Simulation summary

GGA-PBEsol run on In2GaAlSb4 [I-4, #82] finished: mean atomic volume = 31.6 A^3/atom
SevenNet-0 (machine-learned potential) run on V2GaC [P63/mmc], +1.5% biaxial strain in the (0001) plane finished: mean atomic volume = 12.2 A^3/atom
r2SCAN+D3(BJ)-ATM run on AlIn3N2PAs [P1, #1], uniaxial strain ε = -1% along [001] finished: mean atomic volume = 18.7 A^3/atom
GGA-PBEsol run on Ag2CuAl3 [Cmmm, #65] finished: mean atomic volume = 15.2 A^3/atom
LDA run on ZnCdGeSiAs4 [I-4] finished: mean atomic volume = 22.6 A^3/atom
r²SCAN run on TaIr2Cu [Immm, #71] finished: mean atomic volume = 14.4 A^3/atom
SevenNet-0+D3(BJ) (machine-learned potential) run on Al2PAs [P3m1, #156], uniaxial strain ε = +3% along [0001] finished: mean atomic volume = 21.8 A^3/atom
SevenNet-l3i5 (machine-learned potential) run on Li4Si2SeS5 [P1, #1] finished: mean atomic volume = 20.7 A^3/atom